{"compound": "HfNiGe", "space_group": "F-43m", "method": "DFT-PBE", "hole mass (harmonic mean over directions) [m_e]": 0.519, "shear modulus (Hill average) [GPa]": 82.71, "Young's modulus (Hill average) [GPa]": 208.5, "elastic constant C11 [GPa]": 248.7, "elastic constant C12 [GPa]": 93.28}
{"compound": "B27-titanium monoboride", "method": "PET-OMAD-S (machine-learned potential)", "shear modulus (Hill average) [GPa]": 163.3, "Young's modulus (Hill average) [GPa]": 379.0, "Poisson's ratio (Hill average)": 0.161, "longitudinal speed of sound in a polycrystal [km/s]": 9.286, "transverse speed of sound in a polycrystal [km/s]": 5.904, "elastic Debye temperature [K]": 885.4, "lab value": "Young's modulus = 467 GPa (whisker), Debye temperature = 662 K (calorimetric, traces of TiB2, low-temperature specific heat)"}